Compound & Space group & Theory & Result \\
\hline
Li₅Ni₄FeO₁₀ & C2/m & r²SCAN+U shifted to the HSE06 gap & refractive index at 589 nm (at 38° from c) 2.28; refractive index at 589 nm (at 37° from a) 2.62; refractive index at 589 nm (along b) 2.78 \\
Rb2CoPdO4 & Amm2 & r²SCAN+U shifted to the HSE06 gap & refractive index at 589 nm (along a) 3.38; refractive index at 589 nm (along b) 1.64; refractive index at 589 nm (along c) 2.08 \\
AuCrF₆ & R3̄ & r²SCAN+U shifted to the HSE06 gap & refractive index at 589 nm (across c) 2.73; refractive index at 589 nm (along c) 3.01 \\
Cs₃HgH₅ & I4/mcm & r²SCAN shifted to the HSE06 gap & refractive index at 589 nm (across c) 1.85; refractive index at 589 nm (along c) 1.88 \\
C₂₀H₁₈N₄ & P1̄ & r²SCAN+rVV10 shifted to the HSE06 gap & refractive index at 589 nm (at 36° from c) 1.59; refractive index at 589 nm (at 36° from b) 1.87; refractive index at 589 nm (at 55° from b) 2.40 \\
CdIn2SiAs4 & I-42m & r²SCAN+rVV10 shifted to the HSE06 gap & refractive index at 589 nm (across c) 3.96; refractive index at 589 nm (along c) 4.05 \\
orthorhombic perovskite terbium cobaltite & - & r²SCAN+U shifted to the HSE06 gap & refractive index at 589 nm (along a) 2.52; refractive index at 589 nm (along b) 2.46; refractive index at 589 nm (along c) 2.47 \\
C₁₄H₂₆CoO₆ & P1̄ & r²SCAN+rVV10 shifted to the HSE06 gap & refractive index at 589 nm (at 52° from a) 1.52; refractive index at 589 nm (at 34° from b) 1.67; refractive index at 589 nm (at 40° from a) 1.72 \\
Ba2Ca2BiPO & I4mm & r²SCAN+rVV10 shifted to the HSE06 gap & refractive index at 589 nm (across c) 3.09; refractive index at 589 nm (along c) 3.12 \\
Rb₂CuAuBr₂Cl₄ & I4/mmm & r²SCAN+rVV10 shifted to the HSE06 gap & refractive index at 589 nm (across c) 0.78; refractive index at 589 nm (along c) 2.65 \\
RbTl₂CaCl₅ & Immm & r²SCAN+rVV10 shifted to the HSE06 gap & refractive index at 589 nm (along a) 1.81; refractive index at 589 nm (along b) 1.81; refractive index at 589 nm (along c) 1.87 \\
WO₂(SeO₃) & Cc & r²SCAN shifted to the HSE06 gap & refractive index at 589 nm (along b) 2.09; refractive index at 589 nm (nearly perpendicular to the bc plane) 2.19; refractive index at 589 nm (at 8° from c) 2.31 \\
LiMoO₂ & C2/m & r²SCAN+U shifted to the HSE06 gap & refractive index at 589 nm (perpendicular to the ab plane) 2.18; refractive index at 589 nm (along a) 2.53; refractive index at 589 nm (along b) 2.55 \\
Cs₃CeNd₂S₆ & C2/m & r²SCAN+rVV10 shifted to the HSE06 gap & refractive index at 589 nm (perpendicular to the ab plane) 2.02; refractive index at 589 nm (along b) 2.09; refractive index at 589 nm (along a) 2.09 \\
RbTl₂ErBr₆ & R3 & r²SCAN+rVV10 shifted to the HSE06 gap & refractive index at 589 nm (across c) 1.95; refractive index at 589 nm (along c) 1.91 \\
W2MoTe6 & P3m1 & r²SCAN+rVV10 shifted to the HSE06 gap & refractive index at 589 nm (across c) 5.04; refractive index at 589 nm (along c) 3.69 \\